- B2 HfCo (Pm$\bar{3}$m): DFT (PBEsol) net magnetic moment μ 0.34 μB/atom
- Tl2Te5 (I4/m), -1.6% biaxial strain in the (110) plane: DFT (PBEsol) unit cell dimension c 7.265 Å, ρ$_{calc}$ 7.636 g/cc, average nearest-neighbor distance ⟨d$_{NN}$⟩ 2.904 Å, minimum distance from Tl to its nearest neighbors 2.885 Å, distance from thallium to the furthest atom in its first coordination sphere 2.893 Å, ε$_{zz}$ (z normal to the (110) plane) 0.698 %